A neutral nitrogen vacancy (site 2 of 3) in hexagonal ordered W0.2Mo0.8N (P-6m2, no. 187) (40-site supercell) was studied in HSEsol, where its N(E) within ~0.4 eV of EF equals 0.409 states/eV per atom.

A germanium atom occupying an aluminum lattice site (site 3 of 5) in tetragonal ZnGa3Al12 (P4/mmm, no. 123) (substitution level 1/24) was studied in DFT-PBEsol, where its N(E) within ~0.4 eV of EF equals 0.365 states/eV per atom.